Computed values

1. Al3 As1 Sb2(11-20) surface (P3m1, no. 156), 8.6 Å thin film: DFT (PBE) theoretical smallest direct gap 1.142 eV